Relaxed structures from a DFT study of interstitial Li at the In core of the 30° Shockley partial in InP (F-43m)

They can include metastable forms and reference structures, such as a clean host or a free molecule. Learned potentials proposed many of the starting structures, and made any amorphous part.

The defect in the dipole's cell (In288LiP288, charge +2, net moment 1 μB), relaxed in r2SCAN:
577
Lattice="22.3452 -20.4671 0.9988 21.172 20.4671 -0.9253 0 0 16.707" pbc="T T T"
P 13.006 9.788 -0.4
In 27.526 7.231 -0.254
P 27.507 9.781 -0.252
In 15.433 10.63 -0.275
In 29.894 10.659 -0.345
P 15.465 13.196 -0.252
In 17.966 3.837 -0.151
P 17.893 6.388 -0.224
P 25.133 6.372 -0.192
In 20.31 7.227 -0.188
P 20.283 9.782 -0.205
In 22.694 10.629 -0.2
P 22.699 13.185 -0.161
In 17.891 14.038 -0.174
In 25.102 14.037 -0.196
In 25.204 3.819 -0.126
P 17.964 16.599 -0.083
P 25.13 16.591 -0.113
In 20.39 17.467 -0.059
In 15.86 0.445 0.039
In 22.935 0.412 0.032
P 13.523 -0.477 0.144
P 18.294 -3.83 0.209
In 20.702 -2.984 0.175
In 27.987 -2.995 0.249
In 13.549 -3.029 0.296
P 30.527 -7.234 0.399
P 32.973 -3.751 0.383
In 11.175 -6.558 0.486
In 32.946 -6.339 0.493
P 11.227 -4.046 0.498
P 8.736 -7.274 0.622
In 6.346 -3.004 0.741
In 35.411 -2.934 0.847
P 6.393 -0.443 0.875
In 4.06 0.469 0.995
P 42.946 -0.439 1.092
In 40.552 0.421 1.153
P 4.409 3.002 1.248
P 35.604 -0.386 1.261
In 6.862 3.833 1.308
P 6.922 6.389 1.425
In 35.99 3.846 1.509
P 9.976 -0.635 1.635
P 35.951 6.437 1.567
In 9.36 7.203 1.622
P 11.892 2.923 1.721
P 33.524 3.142 1.686
Li 33.544 5.63 1.682
In 31.068 7.342 1.711
P 31.125 9.863 1.734
In 11.795 10.666 1.67
In 14.302 3.827 1.848
P 14.244 6.383 1.768
P 28.732 6.383 1.835
P 16.652 9.788 1.824
In 26.303 10.633 1.844
In 28.808 3.826 1.901
P 21.521 6.376 1.908
In 16.667 7.229 1.854
In 23.928 7.225 1.9
P 23.901 9.78 1.886
In 19.072 10.632 1.882
P 19.091 13.191 1.918
P 26.303 13.185 1.879
In 21.505 14.044 1.935
P 31.267 -0.454 1.998
P 19.182 2.976 1.959
P 26.42 2.965 1.964
In 21.592 3.822 1.976
P 21.565 16.602 2.026
In 23.977 17.469 2.001
P 24.171 -0.446 2.119
In 12.245 0.413 2.147
In 19.348 0.428 2.141
In 26.566 0.409 2.087
In 21.943 -16.62 2.248
P 16.948 -0.425 2.19
P 19.53 -17.486 2.293
P 22.004 -14.063 2.337
In 24.424 -13.211 2.344
In 21.995 -6.394 2.344
P 21.926 -3.839 2.268
In 17.104 -2.976 2.303
In 24.338 -2.998 2.278
In 17.221 -13.18 2.4
P 24.444 -10.653 2.375
P 17.196 -10.634 2.428
In 19.615 -9.791 2.378
In 26.866 -9.811 2.422
P 26.855 -7.251 2.391
P 19.581 -7.238 2.361
In 14.755 -6.394 2.45
P 14.709 -3.842 2.411
P 29.23 -3.843 2.367
In 31.647 -2.966 2.406
In 33.511 0.647 2.362
In 29.276 -6.405 2.467
In 9.962 -3.098 2.48
P 31.727 -10.688 2.567
In 12.375 -9.802 2.567
P 12.357 -7.26 2.612
P 34.163 -7.223 2.606
In 7.529 -6.43 2.721
In 36.597 -6.404 2.825
P 7.559 -3.882 2.78
In 7.824 0.431 2.806
P 36.658 -3.839 2.912
In 39.109 -3.017 3.013
P 2.968 -0.439 3.1
P 39.37 -0.465 3.231
In 0.58 0.434 3.155
In 36.985 0.36 3.335
P 8.136 2.93 3.381
P 37.112 2.947 3.579
In 10.593 3.725 3.749
P 10.584 6.309 3.732
In 34.823 7.341 3.74
P 32.366 6.51 3.775
In 13 7.211 3.838
P 13.005 9.786 3.777
In 29.912 10.672 3.844
In 32.34 3.944 3.872
In 27.536 7.245 3.933
P 27.52 9.796 3.924
In 15.43 10.634 3.902
P 15.455 13.2 3.925
P 15.525 2.972 3.973
P 30.011 2.951 3.976
In 17.95 3.819 4.03
In 25.212 3.821 4.048
P 17.886 6.376 3.954
P 25.144 6.377 3.986
In 20.303 7.223 3.99
P 20.284 9.781 3.971
In 22.695 10.635 3.978
P 22.713 13.194 4.013
In 17.881 14.037 4.009
In 25.121 14.054 3.981
In 30.114 0.368 4.131
P 22.815 2.969 4.071
P 17.945 16.597 4.108
P 25.189 16.615 4.061
In 20.367 17.461 4.124
P 27.729 -0.461 4.211
P 20.587 -0.435 4.216
In 15.66 0.428 4.24
In 22.98 0.418 4.203
P 23.131 -17.476 4.334
In 25.554 -16.613 4.341
In 18.335 -16.629 4.395
P 25.628 -14.056 4.436
In 20.802 -13.205 4.429
P 23.206 -7.244 4.44
P 25.56 -3.851 4.385
P 18.32 -3.834 4.384
In 20.722 -2.986 4.352
In 27.976 -3.007 4.429
P 13.221 -0.432 4.372
P 18.385 -14.067 4.475
In 28.054 -13.211 4.504
P 20.812 -10.648 4.465
P 28.09 -10.649 4.521
In 16.021 -9.776 4.533
In 23.23 -9.801 4.46
P 15.979 -7.233 4.522
In 18.385 -6.385 4.453
In 25.626 -6.408 4.468
In 13.476 -2.981 4.479
P 13.608 -10.612 4.63
In 30.518 -9.803 4.634
P 30.532 -7.228 4.574
P 32.988 -3.736 4.55
In 11.112 -6.349 4.675
In 32.95 -6.326 4.665
P 11.058 -3.763 4.691
P 8.731 -7.249 4.801
In 6.432 -2.996 4.909
In 35.455 -2.988 5.015
P 6.735 -0.438 4.999
In 4.29 0.428 5.136
In 33.596 0.645 5.169
P 42.883 -0.446 5.289
In 40.5 0.426 5.364
P 4.445 2.982 5.412
P 35.839 -0.479 5.47
In 6.885 3.816 5.465
P 6.932 6.378 5.587
In 35.966 3.903 5.673
P 36.002 6.446 5.772
In 9.364 7.203 5.79
In 11.794 10.668 5.844
P 11.84 2.888 5.928
P 33.583 3.096 5.893
P 14.229 6.36 5.949
In 31.134 7.3 5.916
P 31.134 9.836 5.911
In 14.272 3.796 6.036
P 28.761 6.386 6.001
In 16.655 7.216 6.029
P 16.648 9.778 5.997
In 26.302 10.627 6.021
P 19.188 2.976 6.131
P 26.416 2.965 6.143
In 21.597 3.822 6.148
In 28.802 3.829 6.05
P 21.523 6.376 6.083
In 23.929 7.224 6.073
P 23.899 9.777 6.062
In 19.069 10.625 6.057
P 19.094 13.184 6.09
P 26.297 13.178 6.061
In 21.508 14.043 6.107
P 31.476 -0.389 6.207
P 21.574 16.601 6.192
In 23.984 17.478 6.159
P 16.968 -0.434 6.285
P 24.161 -0.445 6.317
In 19.362 0.427 6.274
In 26.551 0.411 6.294
In 21.932 -16.614 6.428
P 19.519 -17.482 6.473
P 22 -14.057 6.512
In 24.418 -13.199 6.52
P 19.584 -7.231 6.547
In 21.998 -6.391 6.526
P 14.71 -3.851 6.538
P 21.927 -3.837 6.455
P 29.258 -3.822 6.538
In 17.103 -2.983 6.459
In 24.338 -2.997 6.46
In 17.234 -13.173 6.584
P 17.21 -10.626 6.616
P 24.446 -10.642 6.551
In 19.622 -9.783 6.561
In 26.87 -9.801 6.601
P 26.865 -7.239 6.567
In 14.761 -6.401 6.61
In 29.289 -6.388 6.641
In 31.678 -2.925 6.576
In 12.103 0.406 6.567
P 31.728 -10.688 6.74
In 12.373 -9.801 6.719
P 12.359 -7.261 6.704
P 34.161 -7.221 6.781
In 7.522 -6.445 6.911
In 9.925 -3.097 6.921
In 36.596 -6.415 7.015
P 7.527 -3.901 7.001
P 36.652 -3.851 7.118
In 39.092 -3.002 7.202
P 3.005 -0.428 7.191
In 7.679 0.448 7.232
In 0.612 0.436 7.276
P 39.319 -0.446 7.457
In 36.941 0.46 7.572
P 8.09 2.966 7.582
P 9.931 -0.626 7.744
P 37.111 3.012 7.753
In 10.56 3.744 7.945
P 10.574 6.322 7.911
In 34.767 7.302 7.856
In 32.359 3.904 7.969
P 32.365 6.454 7.969
In 12.995 7.214 8.014
P 13.005 9.787 7.951
In 29.905 10.644 8.015
P 15.554 2.977 8.146
P 30.004 2.999 8.148
P 17.893 6.389 8.129
In 27.543 7.225 8.101
P 20.283 9.782 8.149
P 27.513 9.777 8.098
In 15.434 10.625 8.08
P 15.468 13.189 8.102
In 30.197 0.455 8.245
P 22.806 2.966 8.249
In 17.965 3.838 8.201
In 25.205 3.821 8.224
P 25.143 6.374 8.16
In 20.31 7.228 8.166
In 22.694 10.629 8.154
P 22.698 13.185 8.192
In 17.892 14.036 8.181
In 25.102 14.037 8.158
P 25.13 16.591 8.241
P 17.967 16.597 8.273
In 20.393 17.466 8.297
P 20.535 -0.431 8.399
P 27.81 -0.439 8.372
In 15.859 0.445 8.391
In 22.937 0.414 8.384
P 23.142 -17.475 8.5
In 25.566 -16.614 8.5
In 20.703 -2.982 8.529
P 13.521 -0.477 8.497
In 18.349 -16.613 8.579
P 25.632 -14.057 8.601
In 20.816 -13.199 8.613
P 20.824 -10.643 8.643
In 23.239 -9.794 8.64
P 23.218 -7.238 8.617
In 18.368 -6.382 8.632
In 25.637 -6.397 8.643
P 18.296 -3.829 8.563
P 25.579 -3.838 8.561
In 27.997 -2.991 8.597
P 18.406 -14.055 8.658
In 28.062 -13.224 8.67
P 28.091 -10.658 8.695
In 15.993 -9.781 8.709
P 15.958 -7.23 8.703
P 32.97 -3.748 8.731
In 13.549 -3.029 8.65
P 13.579 -10.617 8.805
In 30.517 -9.809 8.81
P 30.527 -7.232 8.751
In 11.174 -6.557 8.844
In 32.947 -6.338 8.843
P 11.226 -4.045 8.852
P 8.738 -7.285 8.975
In 6.346 -3.005 9.096
In 35.414 -2.971 9.193
P 6.393 -0.443 9.23
In 4.06 0.469 9.349
P 42.964 -0.442 9.454
In 40.576 0.425 9.517
P 35.658 -0.421 9.617
P 4.409 3.003 9.601
In 6.861 3.833 9.662
P 6.921 6.389 9.778
In 35.965 3.911 9.862
P 35.981 6.452 9.915
P 9.975 -0.635 9.988
In 9.36 7.202 9.975
In 11.795 10.662 10.022
P 11.892 2.923 10.074
P 33.55 3.15 10.073
P 14.243 6.383 10.12
In 31.137 7.298 10.058
P 31.133 9.837 10.087
In 14.301 3.827 10.201
In 28.8 3.838 10.242
P 28.76 6.392 10.185
In 16.667 7.228 10.208
In 23.933 7.226 10.249
P 16.653 9.786 10.18
P 23.903 9.78 10.239
In 19.072 10.63 10.236
In 26.308 10.63 10.195
P 26.305 13.183 10.231
P 19.18 2.977 10.31
P 26.416 2.968 10.316
In 21.589 3.823 10.326
P 21.524 6.377 10.26
P 19.092 13.189 10.273
In 21.506 14.043 10.29
P 31.304 -0.454 10.407
In 26.567 0.415 10.434
P 21.567 16.601 10.382
In 23.978 17.468 10.355
P 16.946 -0.425 10.542
P 24.174 -0.443 10.47
In 12.244 0.413 10.5
In 19.345 0.429 10.492
In 33.545 0.667 10.498
P 19.539 -17.483 10.648
In 21.949 -16.616 10.602
P 21.929 -3.835 10.621
In 24.341 -2.995 10.63
P 22.013 -14.059 10.691
In 24.43 -13.208 10.698
P 24.448 -10.649 10.729
In 19.619 -9.785 10.731
P 19.586 -7.232 10.714
P 26.859 -7.246 10.744
In 21.999 -6.389 10.697
P 29.238 -3.838 10.72
In 17.103 -2.976 10.656
In 17.218 -13.177 10.751
P 17.208 -10.629 10.781
In 26.87 -9.807 10.775
In 14.754 -6.395 10.804
In 29.281 -6.403 10.82
P 14.709 -3.842 10.765
In 9.961 -3.097 10.834
In 31.663 -2.987 10.772
P 31.726 -10.689 10.92
In 12.374 -9.805 10.923
P 12.357 -7.261 10.966
P 34.163 -7.226 10.958
In 7.532 -6.436 11.072
P 7.56 -3.886 11.132
In 36.599 -6.416 11.179
In 7.824 0.432 11.159
P 36.662 -3.85 11.265
In 39.111 -3.02 11.366
P 2.975 -0.44 11.457
In 0.589 0.435 11.515
P 39.37 -0.465 11.586
In 37.006 0.405 11.675
P 8.135 2.931 11.734
P 37.12 2.975 11.915
In 34.778 7.286 12.011
In 10.593 3.725 12.102
P 10.584 6.309 12.086
P 13.005 9.785 12.13
In 32.334 3.999 12.152
P 32.349 6.518 12.152
In 13 7.21 12.191
In 29.921 10.663 12.187
P 15.525 2.972 12.327
P 30.01 2.981 12.325
P 17.886 6.375 12.308
P 25.149 6.38 12.337
In 20.304 7.223 12.342
In 27.546 7.245 12.274
P 20.285 9.78 12.325
P 27.523 9.796 12.276
In 15.43 10.633 12.258
In 22.697 10.634 12.33
P 15.455 13.199 12.283
In 25.123 14.053 12.333
P 22.808 2.969 12.422
In 17.95 3.819 12.384
In 25.202 3.826 12.395
P 22.715 13.192 12.367
In 17.883 14.035 12.363
P 25.191 16.613 12.415
In 22.971 0.419 12.549
In 30.088 0.415 12.487
P 17.946 16.595 12.462
In 20.369 17.46 12.478
P 27.725 -0.459 12.561
P 20.58 -0.437 12.566
In 15.66 0.428 12.593
P 23.135 -17.475 12.69
In 18.349 -16.616 12.745
In 25.557 -16.612 12.696
P 18.318 -3.837 12.737
P 25.564 -3.848 12.739
In 20.72 -2.988 12.704
P 13.221 -0.433 12.725
P 18.399 -14.058 12.825
P 25.629 -14.056 12.792
In 20.811 -13.201 12.784
P 20.817 -10.644 12.818
In 23.234 -9.798 12.813
P 23.209 -7.241 12.793
In 18.381 -6.389 12.805
In 25.629 -6.405 12.821
In 13.476 -2.981 12.831
In 27.981 -3.005 12.783
In 28.055 -13.212 12.859
P 28.089 -10.649 12.875
In 16.007 -9.787 12.879
P 15.977 -7.241 12.874
P 30.529 -7.231 12.929
P 32.985 -3.755 12.913
P 13.605 -10.646 12.976
In 30.517 -9.807 12.989
In 11.112 -6.349 13.026
In 32.951 -6.346 13.022
P 11.057 -3.762 13.045
P 8.734 -7.255 13.153
In 6.434 -2.997 13.261
In 35.445 -3.008 13.357
P 6.738 -0.439 13.353
In 4.294 0.428 13.492
P 42.881 -0.446 13.643
In 40.498 0.428 13.719
In 33.546 0.647 13.659
P 35.792 -0.471 13.763
P 4.447 2.982 13.768
In 6.886 3.816 13.82
P 6.933 6.378 13.942
In 35.976 3.907 14.013
P 35.988 6.448 14.079
In 9.365 7.202 14.144
P 33.571 3.119 14.185
In 31.12 7.313 14.241
In 11.795 10.664 14.199
P 11.841 2.888 14.282
P 14.229 6.36 14.302
P 31.131 9.846 14.273
In 14.273 3.796 14.39
In 28.779 3.841 14.391
P 21.523 6.375 14.435
P 28.752 6.396 14.364
In 16.656 7.216 14.383
In 23.928 7.224 14.422
P 16.648 9.778 14.353
P 23.899 9.777 14.415
In 19.07 10.624 14.41
In 26.302 10.627 14.37
P 19.095 13.184 14.444
P 26.297 13.178 14.414
P 31.423 -0.414 14.55
P 19.188 2.975 14.485
P 26.401 2.967 14.49
In 21.596 3.822 14.503
In 21.509 14.042 14.46
P 21.575 16.601 14.546
In 23.985 17.477 14.512
P 16.968 -0.435 14.639
In 19.361 0.426 14.627
In 26.527 0.413 14.636
P 24.144 -0.449 14.662
P 19.524 -17.482 14.825
In 21.937 -16.613 14.783
P 21.924 -3.839 14.807
In 17.102 -2.984 14.812
In 24.335 -2.999 14.812
P 22 -14.057 14.87
In 17.225 -13.175 14.922
In 24.418 -13.199 14.877
P 24.445 -10.642 14.905
In 19.619 -9.785 14.911
P 19.582 -7.233 14.899
P 26.863 -7.24 14.921
In 21.995 -6.393 14.878
P 14.71 -3.852 14.891
P 29.252 -3.825 14.896
In 31.677 -2.955 14.943
In 12.104 0.406 14.921
P 17.206 -10.628 14.964
In 12.374 -9.806 15.048
In 26.869 -9.802 14.955
In 14.76 -6.402 14.959
In 29.287 -6.393 14.998
P 31.728 -10.689 15.094
P 12.359 -7.265 15.053
P 34.162 -7.225 15.139
In 7.523 -6.444 15.259
In 9.926 -3.097 15.274
In 36.593 -6.405 15.368
P 7.528 -3.901 15.353
P 36.641 -3.836 15.473
P 3.004 -0.428 15.544
In 39.088 -3.005 15.553
In 0.61 0.435 15.63
In 7.681 0.448 15.586
P 39.281 -0.444 15.792
In 36.894 0.448 15.925
P 8.091 2.966 15.936
P 9.932 -0.626 16.099
P 37.111 3.001 16.088
In 34.788 7.329 16.149
In 10.561 3.744 16.299
In 32.317 3.858 16.267
P 10.575 6.323 16.265
P 32.353 6.453 16.325
In 12.997 7.214 16.368
P 15.555 2.977 16.5
P 29.967 2.988 16.485
In 30.148 0.442 16.601
P 22.805 2.965 16.604
P 27.769 -0.447 16.709
P 20.534 -0.433 16.753
P 23.142 -17.477 16.856
In 18.351 -16.617 16.928
In 25.566 -16.615 16.855
P 25.571 -3.844 16.913
P 18.387 -14.059 17.006
P 25.632 -14.059 16.956
In 20.805 -13.202 16.967
In 28.062 -13.225 17.025
P 28.091 -10.659 17.049
P 20.817 -10.646 16.995
In 23.234 -9.799 16.993
P 23.213 -7.243 16.97
In 18.367 -6.383 16.984
In 25.631 -6.402 16.998
In 15.997 -9.777 17.054
P 15.956 -7.228 17.055
P 13.577 -10.604 17.151
In 30.517 -9.81 17.164
